Calculated properties

compound	symmetry	system	method	²⁷Al C$_{Q}$ [MHz]	spin density integrated over the atom's Voronoi cell [electrons]
wurtzite AlN	P6$_{3}$mc, No. 186	defect pair of a sulfur dopant on a nitrogen site and a calcium dopant on an aluminum site (S$_{N}$–Ca$_{Al}$), charge +1, spin 1/2, about Cs symmetry, nucleus: Al with 4 N at 1.87 to 1.90 Å, 4.51 Å from the atom with the most spin, mean of 2 alike	r2SCAN on HSE06 geometries	-2.91	0.005